With the study of adsorption in HSE06+D4 (starting from r²SCAN's structures), we obtain for the (110) surface of Mg4Hg3Ga (P4/mmm) an adsorption energy of Cl by HSE06+D4 of -1.71 eV.
Calculations on the (0001) surface of Zr2Al3C4 (P63/mmc) with the study of adsorption in HSE06+D4 (starting from r²SCAN's structures) yield an adsorption energy of Cl by HSE06+D4 of -2.58 eV, an adsorption energy of NH3 by HSE06+D4 of -1.41 eV and an adsorption energy of Cl less that of NH3 by HSE06+D4 of -1.18 eV.